Simulation summary

Calculations on Cd2S3Se2Zn3 (space group R3m) (uniaxial strain ∥ [0001]: +3%) with r²SCAN yield an E_strained − E_unstrained of 5.995 meV per atom and a uniaxial normal stress (compression negative) of 2.907 GPa. With PET-OMAD-S (machine-learned potential), we obtain for Co6LiP4 (space group P-6m2) (ε_biax = -1% in the (11-20) plane) an E_strained − E_unstrained of 2.508 meV per atom and an average in-plane stress (σxx + σyy)/2 (tensile > 0) of -3.820 GPa. Calculations on MgO4SnZn2 (space group P-42m) (uniaxial strain ∥ [001]: +1.6%) with GGA-PBE yield an E_strained − E_unstrained of 0.564 meV per atom. With MACE-MPA-0 (machine-learned potential), we obtain for SSeSn4Te2 (space group Pm) (biaxially strained by +1.6% in the (001) plane, cell otherwise fixed) (remark: doubtful: it relaxed to a cell whose proportions differ from the given one's by over 8%) an E_strained − E_unstrained of 2.104 meV per atom and an average in-plane stress (σxx + σyy)/2 (tensile > 0) of 0.654 GPa. Calculations on a sheet of Bi2Br3I3 (+1.2% uniaxial strain in its plane, at right angles to a shortest lattice vector) with PET-OMat-S (machine-learned potential) yield an E_strained − E_unstrained of 0.277 meV per atom and a uniaxial membrane stress (negative in compression) of 0.113 N/m. Calculations on alpha-cristobalite SiO2 (space group P41212) (+2.4% biaxial strain in the (001) plane) with GGA-PBEsol yield an E_strained − E_unstrained of 1.842 meV per atom and an average in-plane stress (σxx + σyy)/2 (tensile > 0) of 1.147 GPa. With rigid-ion Morse (force field), we obtain for barium zirconate (space group I4/mcm) (uniaxial strain ∥ [001]: -1%) (remark: doubtful) an E_strained − E_unstrained of 1.663 meV per atom and a uniaxial normal stress (compression negative) of -3.673 GPa. Calculations on orthorhombic lanthanum indate (uniaxial [010] strain of +1.5%, laterally clamped) with GGA-PBE yield an E_strained − E_unstrained of 1.487 meV per atom and a uniaxial normal stress (compression negative) of 2.509 GPa. Calculations on Br3Cl3Cs2Sn2 (space group P-4m2) (uniaxial [100] strain of +3.6%, laterally clamped) with DFT-LDA yield an E_strained − E_unstrained of 6.235 meV per atom and a uniaxial normal stress (compression negative) of 1.659 GPa. Calculations on SnSi11 (space group Cm) (-2.25% uniaxial strain along [001]) with PET-OMAD-S (machine-learned potential) yield an E_strained − E_unstrained of 4.250 meV per atom and a uniaxial normal stress (compression negative) of -2.886 GPa. With MACE-MPA-0 (machine-learned potential), we obtain for GeSiTi (space group F222) (ε_biax = -1% in the (001) plane) an E_strained − E_unstrained of 2.728 meV per atom and an average in-plane stress (σxx + σyy)/2 (tensile > 0) of -2.934 GPa. Calculations on a sheet of Ga3S2Te (in-plane uniaxial ε = +3%, ⊥ shortest lattice translation) with GGA-PBE yield an E_strained − E_unstrained of 5.381 meV per atom and a uniaxial membrane stress (negative in compression) of 1.874 N/m. With GGA-PBEsol, we obtain for a sheet of zirconium monochloride (strained +1.6% along both in-plane axes) an E_strained − E_unstrained of 5.004 meV per atom and a mean in-plane stress (σxx + σyy)/2 (negative in compression) of 1.965 N/m. With GGA-PBE, we obtain for lutetium tantalate (space group P2/c) (biaxially strained by +3% in the (001) plane, cell otherwise fixed) (remark: doubtful) an E_strained − E_unstrained of 22.55 meV per atom. Calculations on Rb2PdI6 (space group Fm-3m) (+3% uniaxial strain along [111]) with r²SCAN yield an E_strained − E_unstrained of 1.968 meV per atom and a uniaxial normal stress (compression negative) of 0.504 GPa. Calculations on AgCu2Sn (space group Pm) (+3.6% uniaxial strain along [001]) with GGA-PBE (remark: doubtful) yield an E_strained − E_unstrained of 2.523 meV per atom. Calculations on GeO7SiY2 (space group Cm) (biaxially strained by +2% in the (001) plane, cell otherwise fixed) with MACE-MPA-0 (machine-learned potential) yield an E_strained − E_unstrained of 9.802 meV per atom and an average in-plane stress (σxx + σyy)/2 (tensile > 0) of 5.456 GPa. With r²SCAN, we obtain for SnGeSi (space group Imm2) (+3% uniaxial strain along [100], other dimensions held) an E_strained − E_unstrained of 8.353 meV per atom and a uniaxial normal stress (compression negative) of 3.513 GPa. With PET-OMAD-S (machine-learned potential), we obtain for HfN3Zr2 (space group P-3m1) (uniaxial [11-20] strain of +2.4%, laterally clamped) an E_strained − E_unstrained of 8.317 meV per atom and a uniaxial normal stress (compression negative) of 9.275 GPa. With DFT-LDA, we obtain for RbW2O6 (space group Fd-3m) (+1.6% biaxial strain in the (001) plane) (remark: doubtful) an E_strained − E_unstrained of 4.927 meV per atom. With r²SCAN, we obtain for Pb5Se3Te2 (space group C2/m) (ε_biax = -1.6% in the (0001) plane) an E_strained − E_unstrained of 3.655 meV per atom and an average in-plane stress (σxx + σyy)/2 (tensile > 0) of -1.156 GPa. With rigid-ion Morse (force field), we obtain for strontium stannate (space group Imma) (ε_biax = -1.5% in the (001) plane) an E_strained − E_unstrained of 5.595 meV per atom and an average in-plane stress (σxx + σyy)/2 (tensile > 0) of -4.558 GPa. Calculations on Mn2FeTe3 (space group R-3c) (+3% biaxial strain in the (0001) plane) with PET-OMat-S (machine-learned potential) yield an E_strained − E_unstrained of 11.46 meV per atom and an average in-plane stress (σxx + σyy)/2 (tensile > 0) of 2.776 GPa. Calculations on CNNbZr (space group P4mm) (uniaxial strain ∥ [001]: -3%) with MACE-MPA-0 (machine-learned potential) yield an E_strained − E_unstrained of 17.57 meV per atom and a uniaxial normal stress (compression negative) of -16.56 GPa. Calculations on L10 FeNi (space group P4/mmm) (uniaxial strain ∥ [110]: -3%) with EAM (force field) yield an E_strained − E_unstrained of 6.268 meV per atom and a uniaxial normal stress (compression negative) of -6.188 GPa. With PET-OMat-S (machine-learned potential), we obtain for O8SiSn3 (space group R-3) (biaxially strained by +3% in the (10-10) plane, cell otherwise fixed) an E_strained − E_unstrained of 26.56 meV per atom and an average in-plane stress (σxx + σyy)/2 (tensile > 0) of 12.44 GPa. With PET-OMat-S (machine-learned potential), we obtain for O8SnTi3 (space group C2/m) (ε_biax = -1.2% in the (001) plane) an E_strained − E_unstrained of 3.080 meV per atom and an average in-plane stress (σxx + σyy)/2 (tensile > 0) of -3.720 GPa. Calculations on GaAl3PAs3 (space group R3m) (-2% biaxial strain in the (0001) plane) with PET-MAD-S 1.6 (machine-learned potential) yield an E_strained − E_unstrained of 9.039 meV per atom and an average in-plane stress (σxx + σyy)/2 (tensile > 0) of -3.373 GPa. Calculations on MnP-type nickel germanide (ε_biax = +1.5% in the (001) plane) with PET-OMAD-S (machine-learned potential) yield an E_strained − E_unstrained of 3.816 meV per atom and an average in-plane stress (σxx + σyy)/2 (tensile > 0) of 3.008 GPa. Calculations on Bi2Ge2Te5 (space group Cm) (biaxially strained by +3% in the (010) plane, cell otherwise fixed) with PET-OMAD-S (machine-learned potential) yield an E_strained − E_unstrained of 11.86 meV per atom and an average in-plane stress (σxx + σyy)/2 (tensile > 0) of 1.794 GPa. With Stillinger-Weber (force field), we obtain for CdS2Zn (space group P3m1) (biaxially strained by +3% in the (0001) plane, cell otherwise fixed) an E_strained − E_unstrained of 22.86 meV per atom and an average in-plane stress (σxx + σyy)/2 (tensile > 0) of 5.225 GPa. Calculations on GaN3Sc2 (space group P-3m1) (uniaxial strain ∥ [11-20]: -1.6%) with GGA-PBEsol yield an E_strained − E_unstrained of 2.966 meV per atom and a uniaxial normal stress (compression negative) of -5.557 GPa.